{"compound": "pristine NiAl (110) facet", "system": "I atom (in I3Ti; bonded to Ti; one of 2 alike) of reacted TiI4 (split into I3Ti (on Ni) and I (on Al and Ni)), coverage 1.08 × 10¹⁴ cm⁻²", "method": "RPBE ΔSCF on r2SCAN+rVV10 geometries", "remark": "its lab check passed, but had no case like this; other products may be lower", "binding energy of the I 3d5/2 photoemission line (zero at the Fermi level, calibrated using one measured line) [eV]": 619.62}
{"compound": "clean NiSi(010) surface (indexed in Pnma with b as the shortest axis)", "system": "I atom (bonded to 2 Ni of the surface) of reacted SiH2I2 (split into SiH2 (on Ni and Si), I (on Ni) and I (on Si)), coverage 0.89 × 10¹⁴ cm⁻²", "method": "RPBE ΔSCF on r2SCAN+rVV10 geometries", "remark": "its lab check passed, but had no case like this; the thin slab distorts; the surface is metastable, as it has a lower form; other products may be lower", "binding energy of the I 3d5/2 photoemission line (zero at the Fermi level, calibrated using one measured line) [eV]": 619.33}
{"compound": "bare α-Al2O3(0001)", "system": "I atom (in I3Ti; bonded to Ti, and to Al of the surface; one of 3 alike) of reacted TiI4 (split into I3Ti (on Al and O) and I (on Al)), coverage 0.73 per nm²", "method": "HSE06 ΔSCF on r2SCAN+rVV10 geometries", "remark": "its lab check passed, but had no case like this; other products may be lower; less sure, as electrons probably drifted into a level that the hole pulls down", "I 3d5/2 BE (vs. E_vac of the adsorbate-free surface, one-point calibration to experiment) [eV]": 625.43}